Computed values

When B5N2PAs2 [R3m] is calculated with MACE-MPA-0 (machine-learned potential) (remark: without LO-TO splitting), the highest zone-center phonon frequency is 972 cm⁻¹.
We ran PET-OMat-S (machine-learned potential) on NiHfGe [P2_1/m] (remark: without LO-TO splitting) and found that its highest zone-center phonon frequency is 273 cm⁻¹.